| Formula | Symmetry | Functional | Result |
|---|---|---|---|
| Fe3As | P63/mmc | DFT (r2SCAN) | crystal density 7.96 g/cm³; energy relative to the most stable decomposition products 40 meV per atom; E_coh 4.24 eV per atom; total density of states (TDOS) at EF 0.54 per eV per atom |
| CaYCuO3 | P21/m | DFT (r2SCAN) | crystal density 4.47 g/cm³; E_coh 5.89 eV per atom |
| BiCaCd2GeNa | P21/m | DFT (r2SCAN) | crystal density 6.16 g/cm³; energy relative to the most stable decomposition products 28 meV per atom; E_coh 2.35 eV per atom; total density of states (TDOS) at EF 0.03 per eV per atom |
| As3ScSrZr | P21/m | DFT (r2SCAN) | crystal density 5.28 g/cm³; E_coh 4.78 eV per atom; total density of states (TDOS) at EF 0.138 per eV per atom |
| YCoMnO5 | P-1 | r²SCAN+U | crystal density 5.16 g/cm³; energy relative to the most stable decomposition products 71 meV per atom |
| Cu2O5V | C2/c | DFT (r2SCAN) | crystal density 4.17 g/cm³; energy relative to the most stable decomposition products 75 meV per atom; E_coh 4.75 eV per atom |
| ordered KBa3CrZr0.5Ti0.5Ru2O12 | C2/m | DFT (r2SCAN) | crystal density 6.30 g/cm³; energy relative to the most stable decomposition products 52 meV per atom; E_coh 5.53 eV per atom |
| Na2Sr2Nb6W3Te3O36 | P-3m1 | DFT (r2SCAN) | crystal density 5.37 g/cm³; energy relative to the most stable decomposition products 79 meV per atom; E_coh 5.71 eV per atom |
| La2O7W | P3 | r²SCAN+rVV10 | crystal density 7.31 g/cm³; energy relative to the most stable decomposition products 55 meV per atom; E_coh 6.62 eV per atom |
| CuCr4VS8 | Pmma | DFT (r2SCAN) | crystal density 3.88 g/cm³; energy relative to the most stable decomposition products 23 meV per atom; E_coh 4.30 eV per atom |
| Bi2SnO4 | P1 | r²SCAN+rVV10 | crystal density 8.42 g/cm³; energy relative to the most stable decomposition products 71 meV per atom; E_coh 4.28 eV per atom |
| B4MnNb2SiV5 | P4cc | DFT (r2SCAN) | crystal density 6.49 g/cm³; energy relative to the most stable decomposition products 66 meV per atom; E_coh 5.99 eV per atom; total density of states (TDOS) at EF 0.37 per eV per atom |
| Li2SiTeO6 | R3 | DFT (r2SCAN) | crystal density 4.48 g/cm³; energy relative to the most stable decomposition products 36 meV per atom; E_coh 4.76 eV per atom |
| RuRhInSb4 | P21/c | r²SCAN+rVV10 | crystal density 8.94 g/cm³; energy relative to the most stable decomposition products 172 meV per atom; E_coh 3.96 eV per atom; total density of states (TDOS) at EF 0.35 per eV per atom |
| Se5SiV2 | C2/m | r²SCAN+rVV10 | crystal density 4.90 g/cm³; energy relative to the most stable decomposition products 44 meV per atom; E_coh 4.30 eV per atom; total density of states (TDOS) at EF 0.19 per eV per atom |
| AlB4Mn3 | Pmmm | DFT (r2SCAN) | crystal density 5.47 g/cm³; energy relative to the most stable decomposition products -9 meV per atom; E_coh 5.14 eV per atom; total density of states (TDOS) at EF 0.31 per eV per atom |